Computed values

According to r2SCAN meta-GGA, CuIn2AsS2 (I-4m2) has a u_rms,∥c(S, 298 K) of 0.110 Å and a u_rms,⊥c(S, 298 K) of 0.103 Å.
At the r2SCAN+rVV10 shifted to the HSE06 gap level, C9H18Cl2N6OS (P-1) shows a V-number of 12.
According to r2SCAN+rVV10, AgCuGa2Te2Se2 (C2) has an RMS atomic displacement (Ag, a axis, 298 K) of 0.157 Å, an rms displacement of Ag along the b axis at 298 K of 0.155 Å, a u_rms,∥c(Ag, 298 K) of 0.165 Å, an RMS atomic displacement (Cu, a axis, 298 K) of 0.150 Å, an rms displacement of Cu along the b axis at 298 K of 0.140 Å and a u_rms,∥c(Cu, 298 K) of 0.148 Å.
At the r2SCAN meta-GGA level, the 197Au Mössbauer spectrum of PtAgAu2Sn6 (P21/c) shows a quadrupole splitting ΔEQ of Au of 1.64 mm/s, a principal component of the electric field gradient at the gold site of 14.6 ×10²¹ V/m² and an Au-site field-gradient asymmetry parameter of 0.62.
According to r2SCAN+rVV10 with HSE06 band edges, the cubic Si(111)/trigonal ZrS2(0001) interface (remark: this method missed its lab check) has a CBO (Si − ZrS2) of 0.17 eV.
According to r2SCAN meta-GGA, La4Mg3Al (P4/mmm) has a minimum lanthanum–aluminum bond distance d_min of 3.30 Å and a minimum lanthanum–magnesium bond distance d_min of 3.42 Å.
At the HSE06 hybrid DFT level, O replacing Sb (O_{Sb}) in Ga4GeSb2Te (I-42m) shows a (+/−) defect level above the top of the valence band of 0.44 eV and a (+/−) defect level below the bottom of the conduction band of 0.47 eV.
According to r2SCAN+SOC, FeCo14Ga (Cmmm) has a MCA constant of 0.087 MJ/m³, a magnetocrystalline anisotropy energy of 0.0065 meV per magnetic atom, an anisotropy field of 0.12 T and an upper limit of the energy product of 164 kJ/m³.
According to r2SCAN+U, AgFeO4 (P-1) has an E_form of -0.62 eV atom⁻¹.
According to r2SCAN meta-GGA, NiIrCu2 (P4mm) has a Ni quadrupolar coupling constant CQ (absolute value) of 0.822 MHz, a highest Ni NQR frequency of 0.411 MHz, a principal component of the electric field gradient at the iridium site of 2.29 ×10²¹ V/m² and an Ir-site field-gradient asymmetry parameter of 0.00.
At the HSE06+SOC level, negative charge carriers (e⁻) in TlHgAsS3 (Cmce) shows a S (900 K, doping 1e+21 cm⁻³) of -117 μV K⁻¹.
According to r2SCAN+rVV10, the 193Ir Mössbauer spectrum of La6RuIr2Cl3 (C2/m) has a quadrupole splitting ΔEQ of Ir of -3.40 mm/s, a principal component of the electric field gradient at the iridium site of -22.0 ×10²¹ V/m² and an Ir-site field-gradient asymmetry parameter of 0.06.
According to r2SCAN+rVV10 with HSE06 band edges, the α-BiNbO4(010)/tetragonal Si3Ge(112) [diamond structure (110)] interface (remark: this method missed its lab check) has a CBO (BiNbO4 − Si3Ge) of -0.11 eV.
At the r2SCAN meta-GGA level, Sr5PdAu2 (I4/mcm) shows a principal component of the electric field gradient at the gold site of -13.0 ×10²¹ V/m² and an Au-site field-gradient asymmetry parameter of 0.34.
According to r2SCAN+rVV10 with HSE06 band edges, R-3m YOF(0001) on R-3m Ge4As2Te7(0001) (remark: this method missed its lab check) has a CBO (YOF − Ge4As2Te7) of 3.37 eV.
According to r2SCAN+SOC, brannerite-type MnV2O6 (C2/m) has an orbital moment per Mn atom for M ∥ [1 0 0.84] of -0.002 Bohr magnetons, an orbital moment per V atom for M ∥ [1 0 0.84] of -0.003 Bohr magnetons and a μ_orb of Mn (spins ∥ b) of -0.001 Bohr magnetons.
At the r2SCAN+rVV10 with HSE06 band edges level, the hexagonal CaAgAs(0001)/zircon-type CaCrO4(100) interface (remark: this method missed its lab check) shows a CBO (CaAgAs − CaCrO4) of 0.16 eV.
According to r2SCAN meta-GGA, the 197Au Mössbauer spectrum of Mg6PdAu (I4/mmm) has a quadrupole splitting ΔEQ of Au of 0.52 mm/s, a principal component of the electric field gradient at the gold site of 4.92 ×10²¹ V/m² and an Au-site field-gradient asymmetry parameter of 0.00.
According to r2SCAN+U+rVV10 shifted to the HSE06 gap, CoPaI6 (P-31m) has a linear absorption coefficient (direct transitions, 589 nm) of 11 per μm.
At the r2SCAN+rVV10 level, the 197Au Mössbauer spectrum of Ca3AuSb2 (Pnma) shows a quadrupole splitting ΔEQ of Au of 2.87 mm/s, a principal component of the electric field gradient at the gold site of 27.0 ×10²¹ V/m² and an Au-site field-gradient asymmetry parameter of 0.05.
At the r2SCAN+SOC level, negative charge carriers (e⁻) in Bi2Ge3S6 (R3m) (remark: The undoped crystal's own electrons and holes change the coefficient by 10 μV/K or more up to 10²¹ per cm³ at 300 K, up to 10²¹ at 600 K and up to 10²¹ at 900 K, and the second set's often at heavier doping and lower temperature too. Those values, of which some even have their sign reversed, hang on the overlap, and on giving electrons and holes the same relaxation time. r2SCAN can close a real gap. HSE06 gives these bands no gap) shows a S (600 K, doping 1e+21 cm⁻³) of -4 μV K⁻¹.
At the r2SCAN+SOC level, MnTiS3 (R-3) shows a MCA constant of 0.0024 MJ/m³ and a magnetocrystalline anisotropy energy of 0.0014 meV per magnetic atom.
According to HSE06 hybrid DFT, KNa2HgF8 (P2/m) has a calculated band gap Eg of 2.65 eV.
At the r2SCAN meta-GGA level, an ErGa2 contact to AlGaN2(10-10) shows a γ_int of 0.70 J m-2.
According to r2SCAN meta-GGA, Ir2CrAl (P4/mmm) has a principal component of the electric field gradient at the iridium site of 18.1 ×10²¹ V/m², an Ir-site field-gradient asymmetry parameter of 0.00, an Ir quadrupolar coupling constant CQ (absolute value) of 357 MHz and a highest Ir NQR frequency of 179 MHz.
At the r2SCAN+SOC level, MgCrIr4Ga2 (P4/mmm) shows a local orbital moment on Ir for spin quantisation along the c axis of -0.008 Bohr magnetons and an orbital moment μL of Ir for spins parallel to the a axis of 0.000 Bohr magnetons.
At the HSE06 hybrid DFT level, Cl replacing O (Cl_{O}) in layered LiNbO2 shows a (0/−) defect level below the bottom of the conduction band of 0.38 eV.
According to HSE06 hybrid DFT, an In monovacancy (V_{In}) in wurtzite InAs has a (3+/+) defect level above the top of the valence band of 0.10 eV and a (3+/+) defect level below the bottom of the conduction band of 0.37 eV.
According to r2SCAN meta-GGA, MgIrO4 (Pnc2) has a principal component of the electric field gradient at the iridium site of -32.3 ×10²¹ V/m² and an Ir-site field-gradient asymmetry parameter of 0.10.
At the r2SCAN meta-GGA level, the 197Au Mössbauer spectrum of BaMg2AgAu (I4mm) shows a quadrupole splitting ΔEQ of Au of -1.28 mm/s, a principal component of the electric field gradient at the gold site of -12.1 ×10²¹ V/m² and an Au-site field-gradient asymmetry parameter of 0.00.
At the r2SCAN meta-GGA level, LiV2Br6 (P-31m) shows a Curie temp. of 99 K, a mean-field transition temperature TMF of 142 K, a Curie–Weiss θ of 142 K, a bandwidth of spin-wave excitations of 49 meV, a spin-wave stiffness coefficient of 110 meV Å² and an exchange stiffness A of 0.99 pJ/m.
According to r2SCAN meta-GGA, the 193Ir Mössbauer spectrum of CaTaIr2 (P4/mmm) has a quadrupole splitting ΔEQ of Ir of -1.14 mm/s, a principal component of the electric field gradient at the iridium site of -7.42 ×10²¹ V/m² and an Ir-site field-gradient asymmetry parameter of 0.00.